Calculated properties

monoclinic hafnium oxide, Li interstitial next to an Y-for-Hf substitution (Li_i–Y_Hf) by HSE (remark: some electrons of Y_Hf–Li_i(-2) may be the host's own; shallow levels aren't counted) → lowest charge at which the defect is stable -2 e
β-Ga2O3 (space group C2/m), N on O's site next to Zr on Ga's site by HSE (remark: shallow levels aren't counted) → lowest charge at which the defect is stable 0 e